When the ligand transfer F* + TiCl4 → Cl* + TiFCl3, which hands Cl to a top Al atom (originally bonded to 3 O and 3 F) on fluorinated α-Al2O3(0001) with 15.3 F/nm² (A = 1.37 nm² per surface cell) is calculated with rev-vdW-DF2//r2SCAN+rVV10 (remark: not checked against measurements; a surface atom is also pulled from its site; the product has a lower form), the E_rxn, isolated reactants to isolated products is 2.55 eV and the desorption energy (E_des) of the gas-phase product is 1.16 eV. We ran RPBE//r2SCAN+rVV10 on the etch step *MoI2 + *I → MoI3(g) (the Mo is an adatom, and takes I from the terrace) on Mo(110) at a terrace loading of 0.9 I/nm² (A = 1.12 nm² per surface cell) (remark: not checked against measurements; the open-shell product is less sure) and found that its ΔE_rxn including desorption of the products is 5.32 eV and its desorption energy (E_des) of the gas-phase product is 4.96 eV.